Calculations on monoclinic ordered PdGa0.5Al0.5 [P21, no. 4] with r²SCAN yield a resistivity × MFP, worst axis of 18.7 ×10⁻¹⁶ Ω m².
Calculations on tetragonal Al2AsSe4 [P4/nnc, no. 126] with HSE06 yield a theoretical direct band gap of 2.45 eV and a theoretical electronic band gap E_g with SOC included of 2.34 eV.